| Compound | Space group | System | Theory | Remark | Result |
|---|---|---|---|---|---|
| zircon-type HfSiO4 | - | F_O-V_Hf pair, global-minimum configuration found for each charge state | DD-r2SCAN | not checked against measurements | lowest of the three principal elastic dipole components, charge -3, Fermi level pinned to the VBM (positive = lattice dilation) 10.6 eV; middle eigenvalue of the elastic dipole tensor, charge state -3, EF at the valence band maximum (positive for lattice expansion) 12.9 eV; largest principal elastic dipole component, q = -3, Fermi level referenced to and set at the VBM (positive sign for lattice dilation) 22.3 eV |
| fluorinated bixbyite In2O3(111) slab with 10.1 F atoms per nm² of surface | - | surface O atom (bonded to 3 In; 1.4 Å below the surface's top heavy atom; one of 3 alike) | HSE06 ΔSCF on r2SCAN+rVV10 geometries | its lab check passed, but had no case like this; one of several forms of this termination | EB(O 1s) (E_vac = 0, calibrated to one experimental line) 536.13 eV; binding energy offset of the oxygen 1s photoemission peak from the substrate's own peak 0.01 eV |
| α-quartz SiO2(10-10) with 7.6 vicinal silanols per nm² | - | etch step (*O)3Si(OH) + HF(g) + NH3(g) → (*O)2SiF(OH) + *OH + NH3(g) (HF breaking the Si-O back bond, with NH3 as the proton's relay), periodic slab with a lateral area of 1.31 nm² | rev-vdW-DF2//r2SCAN+rVV10 | not checked against measurements | ΔE_ads of the co-adsorbed reactant pair (negative if favorable) -1.35 eV; reaction energy from separated reactants to separated products 0.53 eV; ΔEr for the most favorable site identified (isolated reactants → isolated products) -0.36 eV; reaction energy before product desorption (relative to isolated reactants) 0.03 eV |
| bare Ru(0001) | - | reaction SiH2(NEt2)2 → C8H21N2Si* + H* (by C-H scission; SiH2(NEt2)2 = bis(diethylamino)silane) at a full inhibitor layer of (dimethylamino)trimethylsilane (bound by SiMe3(NMe2) → SiC5H14N* + ½ H2; 1.9 per nm²), 1.57 nm² cell | rev-vdW-DF2//r2SCAN+rVV10 | not checked against measurements; an unconfirmed saddle; the inhibitors move aside, over an unknown barrier | transition-state energy referenced to the reactants at infinite separation 0.43 eV; barrier height measured from the adsorbed state 0.90 eV; change in transition-state energy due to the inhibitor (inhibited − uninhibited, most favorable site on each) 3.47 eV |
| non-crystalline In–Ga–Zn oxide with [In]:[Ga]:[Zn] = 5:1:6 | - | Zn atom (bonded to 4 O at 1.91 to 1.99 Å) (the higher in coupling of 2 such), sample 2, generated by quenching, no defect introduced | HSE06 on r2SCAN geometries | such values missed their lab check; a learned potential made the glass | C_Q(⁶⁷Zn) -12.8 MHz |
| Co1 Si1 | P2_13 | Pt_Si | PBEsol + defect scattering theory | not checked against measurements; only the initial slope, as a whole at.% may add far less; may not be converged with the cell's size; it's magnetic in only some functionals | Δρ0/c in the dilute limit 521 μΩ cm per at.% |
| Al-doped anatase TiO2 with 2 Al substituting for Ti and 1 oxygen vacancy per 8 formula units | - | lowest arrangement found, (101) film at -2% biaxial strain, space group P-1, the ideal anatase cell's axes | r2SCAN+rVV10 | not checked against measurements; the anatase cell is partly reconstructed; functionals give different space groups; for one orientation of the dopants | cell length a 3.413 angstrom; cell parameter along the b axis 3.550 angstrom; unit-cell edge length c 10.460 angstrom; formula-unit volume 30.87 Å3; largest departure of a unit-cell angle from 90° 12.7 degrees |
| amorphous In-Ga-Zn oxide (In:Ga:Zn = 1:4:1) | - | O atom (neighbours Ga at 1.82 Å (which has 3 O), Zn at 1.94 Å (4 O), In at 2.14 Å (6 O); 2.84 Å from the defect) at an O vacancy (charge +1; the missing O was bonded to 3 Ga; nearest metals Ga at 1.7 Å, Ga at 2.0 Å, Ga at 2.1 Å, Ga at 2.8 Å and Ga at 3.4 Å) | HSE06 on r2SCAN geometries | not checked against measurements; a learned potential made the glass; this form is never the stable one in HSE06 | ¹⁷O isotropic hyperfine coupling constant -51.7 MHz; ¹⁷O hyperfine coupling Axx (smallest-magnitude principal value) -41.7 MHz; ¹⁷O hyperfine tensor eigenvalue of second-largest magnitude -41.8 MHz; ¹⁷O hyperfine coupling Azz (largest-magnitude principal value) -71.7 MHz |
| bare C54 TiSi2(001) surface | - | reaction HfCl4 → HfCl3* + Cl* at a full inhibitor layer of butanethiol (bound by BuSH → C4H9S* + H*; 5.1 per nm²), 1.57 nm² periodic slab, gas held at 10 Pa | transition-state theory on optB88-vdW//r2SCAN+rVV10 | not checked against measurements; an unconfirmed saddle; the inhibitors move aside, over an unknown barrier; the slab has a lower form; with estimated vibrations | log10 of the first-order rate constant for reaction of the adsorbed species, in s⁻¹, at 250 °C -13.2 |
| Sb on W's site in free-standing monolayer 2H-WSe2 | - | - | hybrid DFT (HSE06) | such sites, shapes and spins missed their lab check | μ_spin, net, at charge -2 1 μB; distance from Sb to the nearest Se atom, charge state q = -2 2.68 angstrom; Bader net charge on antimony in charge state -2 1.19 e |
| hydrogen-covered silicon (001) 2×1 surface | - | reaction Ge2H6(g) + H* → GeH3* + GeH4(g) (exchange with a surface group; the molecule's Ge atom gives one of its own H atoms to the leaving group, and takes the surface's) at a surface Ge atom next to Ge, 2.36 nm² slab cell | RPBE//r2SCAN+rVV10 | not checked against measurements | ΔE‡ (from the adsorbed state) 1.20 eV; apparent barrier referenced to separated reactants 1.58 eV; backward barrier from the adsorbed products 1.48 eV; energetic span of the reaction path, desorption included (largest rise from any state to a later one) 1.65 eV |
| non-crystalline In–Ga–Zn oxide with [In]:[Ga]:[Zn] = 10:1:1 | - | O atom (bonded to 3 In at 2.08 to 2.11 Å), sample 4, generated by quenching, no defect introduced | DFT (r2SCAN) | such values missed their lab check; a learned potential made the glass | nuclear quadrupole coupling constant C_Q of ¹⁷O 4.84 MHz; electric-field-gradient (EFG) asymmetry η 0.30 |
| aqueous cleavage of the Si-O bond of Si(CH2NH2)(OH)2-OSiH3 (a cluster model of a low-k film or a silane's monolayer) by acid hydrolysis with H3O⁺ | - | 3 additional explicit water molecules, 1 M etchant, associative mechanism | LC-ωPBE-D3(BJ)/SMD//B3LYP-D4 | this method missed its lab check | ΔG‡ at 25 °C (maximum rise in G from the reactants or any prior minimum) 65.7 kJ mol⁻¹; log10 of the pseudo-first-order Eyring rate constant per bond in s⁻¹ at 25 °C and 1 mol/L etchant 1.3 |
| amorphous InZnO_x (In/Zn = 5/1) | - | O atom (bonded to 2 In and 2 Zn; 3.27 Å from the defect) at interstitial H (charge -1; as H on metal; nearest metals In at 1.9 Å, In at 2.0 Å, In at 2.2 Å, In at 3.2 Å and Zn at 3.3 Å) | DFT (r2SCAN) | not checked against measurements; a learned potential made the glass; usually not the lowest form at this charge; without the cell's charged background, about 0.2 eV higher per unit of positive charge; with the core hole its sign may differ | O 1s XPS binding energy shift (initial-state approximation) referenced to the mean of all O sites in the defect-free film 0.28 eV; initial-state ΔBE(O 1s) vs. the same atom without the defect -0.11 eV |
| wurtzite AlN with Si on 12.5% of the cation sites and compensating vacancies on 4.17% of the cation sites | - | stress-free, one quasi-random Al40Si6N48 cell | r2SCAN+rVV10 | - | mean Al charge state from Bader partitioning, positive for electron loss 2.50 e; mean Si charge state from Bader partitioning, positive for electron loss 3.15 e; mean N charge state from Bader partitioning, positive for electron loss -2.48 e |
| beta-Si3N4 | - | Mn_Si | DD-RSH-CAM | this method missed its lab check | minimum stable charge state -2 e |